Q: What does r²SCAN give for Li3AuTl2 (Cm) (no spin)?
A: The density is 9.05 g/cm^3, the cohesive energy per atom is 2.35 eV/atom and the D(EF) is 0.309 per eV per atom.

Q: What does LDA give for KCo₂N₂ (#140)?
A: The density is 3.89 g/cm^3, the energy above the lowest-energy combination of other phases is 19 meV per atom and the D(EF) is 0.72 per eV per atom.

Q: What does r²SCAN give for Hf₄ZrN₆ (#12)?
A: The density is 10.77 g/cm^3, the energy above the lowest-energy combination of other phases is 35 meV per atom, the cohesive energy per atom is 7.36 eV/atom and the D(EF) is 0.23 per eV per atom.

Q: What does r²SCAN+rVV10 give for Ag₂CdSiTe₂Se₂ (#5)?
A: The density is 5.68 g/cm^3, the energy above the lowest-energy combination of other phases is 57 meV per atom and the cohesive energy per atom is 3.15 eV/atom.